Q: What does DD-PBE0 on HSE06 geometries give for the Zn_Al–La_Al complex in sapphire (alumina) (charge 0, spin 1/2, about C1 symmetry, nucleus: Al with 6 O at 1.85 to 1.98 Å, 1.85 Å from the atom with the most spin) (remark: the sign means little, as η is near 1)?
A: The quadrupole coupling constant C_Q(²⁷Al) is 2.47 MHz.